Compound, Space group, Method, Mixing enthalpy with respect to R-3m Cs5CuSb2 and R-3m Rb5CuSb2 [meV/atom]
Cs2Rb3CuSb2, R3m, r²SCAN, -12.67